Computed values

Q: What does HSE06-D3(BJ)//r²SCAN+rVV10 with a ωB97M-V cluster correction give for the etch step (*O)3Ge(OH) + HCl(g) → (*O)3GeCl + H2O(g) (HCl replacing OH; Ge in place of the reacting Si atom) on hydroxylated α-cristobalite SiO₂(101) (4.9 OH/nm², single silanols) (1.63 nm² slab model) (remark: r2SCAN+rVV10 missed its lab check on barriers)?
A: The barrier height ΔE‡ above the adsorbed pre-reaction complex is 0.57 eV, the transition state energy E_TS referenced to the free reactants is 0.23 eV and the ΔE‡_rev (adsorbed products → TS) is 0.73 eV.